[hybrid DFT (HSE06)] ordered Hf₀.₅Zr₀.₅CuGa [P6̄m2, #187], P6̄m2 chemical order, 75% hetero-pairs (remark: doubtful: it includes the strain energy of another functional's geometry): energy relative to the P6̄m2 ordering with 50% unlike pairs = -13.51 meV atom⁻¹